| crystal | symmetry | theory | ΔE_f [eV/atom] |
|---|---|---|---|
| Ga3AsSbP | Cm | r2SCAN meta-GGA | -0.36 |